DFT results

## Sn$_{2}$Ag$_{2}$Ba$_{3}$ (No. 12), (010)-oriented surface, thickness t = 12.4 Å
r²SCAN results
electron work function: 2.7 eV